Compound & System & Functional & Remark & Result \\
\hline
gaseous ScHEt2 & name: diethylhydridoscandium & PBE0-D3(BJ)//ωB97X-D3(BJ) & not checked against measurements & vertical ionization energy 8.11 eV; adiabatic ionization energy 7.43 eV; adiabatic electron affinity (the anion is rearranged) 0.48 eV; anion vertical detachment energy (the anion is rearranged) 0.82 eV \\
intact O$_{2}$ molecule in the interstitial space of amorphous In–Ga–Zn oxide (In/Ga/Zn = 4/2/3) & site by a void, relaxed structure for q = 0: triplet O$_{2}$, zero metal coordination on each O & DD-PBE0 & a learned potential made the glass; not checked against measurements, and a related check on crystals missed; one site in one model & effective correlation energy U 0.57 eV \\
CuH_ads → Cu_ads + H_ads on θ-CuAl$_{2}$(001), Al-terminated & - & optB88-vdW//rev-vdW-DF2 & the same calculation in rev-vdW-DF2 missed its lab check; the surface itself rearranges & activation barrier from the adsorbed reactant 0.34 eV \\
amorphous gallium zinc oxide with an atomic Ga:Zn ratio of 1:5 & O atom (bonded to 4 Zn; 2.42 Å from the defect) at an O vacancy (charge +2; the missing O was bonded to 4 Zn; nearest metals Zn at 1.9 Å, Zn at 2.4 Å, Zn at 2.7 Å, Zn at 2.8 Å and Ga at 3.1 Å) & DFT (r2SCAN) & such values missed their lab check; a learned potential made the glass; includes a lasting rearrangement of the glass & quadrupole coupling C_Q of ¹⁷O -1.77 MHz; field-gradient asymmetry η 0.15 \\
S solute at the Σ9 (114)[1-10] STGB in fcc Cu & substitutional (Cu replaced), solute loading 3.69 atoms per nm² & PBEsol + Landauer transport & the same calculation in r2SCAN missed its lab check on pure metals' clean boundaries; a lower structure may exist; may not be converged & specific resistance added to the clean boundary's 0.325 fΩ m²; specific resistance 0.443 fΩ m²; mean electron reflection probability 33.5 %; Landauer conductance per area 0.7555 ×10¹⁵ S/m² \\
LaCl$_{3}$(10-10) & top La atom (originally bonded to 8 Cl) carrying 1 NH3, 1.96 nm² supercell & r2SCAN+rVV10 & - & Bader charge of the La atom 2.15 e; total Bader charge of the ligands 0.08 e; outward displacement of the La atom 0.13 Å; length of the La atom's shortest bond to the surface 2.93 Å; number of the La atom's remaining bonds to the surface 8 \\
NiCl2(10-14) & reaction Ni* + 2 Cl* + 2 CF3COOH(g) → Ni vacancy + Ni(CF3COO)2(g) + 2 HCl(g) at a top Ni atom (originally bonded to 5 Cl), 1.44 nm² cell & HSE06-D3(BJ)//r2SCAN+rVV10 & r2SCAN+rVV10 missed its lab check on which materials etch; another spin state is close in energy & overall reaction energy per atom removed 3.75 eV \\
InGaZnO$_{4}$ (amorphous) & In atom (bonded to 7 O; 3.87 Å from the defect) at an O vacancy holding one H (charge -1; as H on metal; the missing O was bonded to 2 In and 1 Zn; nearest metals In at 2.0 Å, In at 2.1 Å, Zn at 2.4 Å, Ga at 2.8 Å and Ga at 2.9 Å) & DFT (r2SCAN) & not checked against measurements; a learned potential made the glass; metals trap two of the electrons, and in HSE06 such forms are almost never as stable as charge +1; without the cell's charged background, about 0.2 eV higher per unit of positive charge; with the core hole its sign may differ & initial-state In 1s binding-energy shift (relative to its element's mean in the defect-free film) 0.04 eV; initial-state In 1s binding-energy shift (relative to the same atom without the defect) 0.02 eV \\